First-principles data

crystal	method	Zr–N internuclear separation for the new bond in the first-listed product [Å]	MBO of the newly formed Zr–N bond in product 1	Hirshfeld charge q(Zr) in the first product [e]	new H–F bond length in the second product [Å]	H–F Mayer bond order in the second product (new bond)
gas-phase conversion of Zr(NH₂)₂F₂ to Zr(NH₂)₃F via protonolysis by NH₃ with release of HF	ωB97X-D3(BJ)	2.04	1.00	0.83	0.93	0.97